Co8 Sn4 Ti1 V3 in Pm3̄m
functional: GGA-PBEsol
density of states within about 0.4 eV of the Fermi level: 1.002 states/eV per atom
spin polarisation near the Fermi level: 15.75 %
largest spin moment on one atom: 1.004 μB
energy of mixing from VCo2Sn and TiCo2Sn in the Fm-3m structure: 0.516 meV/atom

ordered NaBr₀.₅Cl₀.₅ in P4/mmm
functional: TPSS
shear modulus (Hill average): 13.55 GPa
Young's modulus (Hill average): 34.00 GPa
energy of mixing from NaCl and NaBr in the Fm-3m structure: 10.99 meV/atom
Poisson's ratio (Hill average): 0.255
longitudinal speed of sound in a polycrystal: 3.921 km/s
transverse speed of sound in a polycrystal: 2.249 km/s

GaP, (110) film, about 10 Å thick, with As for the outermost P
functional: GGA-PBEsol
ionization potential: 5.0 eV

Ag1 Au1 Na6 O2 in Fm3̄m
functional: GGA-PBE
formation energy: -0.8 eV per atom

HfTiN2 in P1, neutral Ti vacancy (site 1 of 3), 24-atom cell
functional: r²SCAN
density of states within about 0.4 eV of the Fermi level: 0.309 states/eV per atom

Ag2 Na1 in Fd3̄m, neutral missing sodium atom, 24-atom simulation cell
functional: GGA-PBEsol
mean outward shift of the defect site's first shell of neighbours: -0.022 Å
largest shift of a host atom: 0.159 Å

Ge2 Ni3 Pd2 Pt1 Si1 in Pm
functional: GGA-PBEsol
mean distance from Pt to its 11 nearest neighbours: 2.699 Å
mean distance from Pd to its 11 nearest neighbours: 2.707 Å

Au1 Cu1 Si4 Ti2 in P4̄m2, hafnium-for-titanium substitution, sublattice concentration 1/8
functional: r2SCAN+SOC
remark: doubtful: it includes the strain energy of another functional's geometry
substitution energy: -0.1 eV

ferric antimonate (FeSbO₄) in Cmmm, chlorine-for-oxygen substitution (next to 1 Fe and 2 Sb), sublattice concentration 1/16
functional: r²SCAN
lattice constant a: 6.412 Å
lattice constant b: 7.090 Å
lattice constant c: 3.133 Å
mean distance from the doped site to its 3 nearest neighbours: 2.392 Å
change in volume per atom: 6.901 %

C4 Mo1 Ta2 W1 in Amm2, neutral missing tantalum atom (site 1 of 2), 24-atom supercell, referenced to the pure elements
functional: GGA-PBEsol
formation energy: 5.2 eV

NaCoF4 in Cmmm
functional: GGA-PBEsol
calculated band gap: 0.4 eV

ZnS in R3m, Sb substituting for S (site 1 of 3), 1 in 12
functional: LDA
remark: doubtful: the moment doesn't fit the electron count, so bands are partly filled on this k-mesh
net spin moment of the cell: 0.556 μB
largest spin moment on one atom: 0.126 μB